Simulation summary

With ωB97M-V//ωB97X-D3(BJ), we obtain for gaseous Se(OH) (name: hydroxoselenium) a Se 4p share of the orbital emptied by vertical ionization of 93 %, a O 2p share of the orbital emptied by vertical ionization of 5 % and a root-mean-square radius of the orbital emptied by vertical ionization of 1.4 Å.